Calculated properties

## low-density non-crystalline InGaZnO4 (mass density 5.53 g/cm³), In atom (bonded to 4 O; to 5 O without the defect; 2.83 Å from the defect) at an O vacancy holding one H (charge +1; as H on metal; the missing O was bonded to 3 In and 1 Zn; nearest metals In at 1.8 Å, In at 2.5 Å, In at 2.8 Å, In at 2.9 Å and Zn at 3.0 Å)
r²SCAN results
remark: such values missed their lab check, which had only other elements; a learned potential made the glass; the sign means little, as η is near 1
¹¹⁵In nuclear quadrupole coupling constant (C_Q): -190 MHz
asymmetry ηQ of the quadrupole coupling tensor: 0.98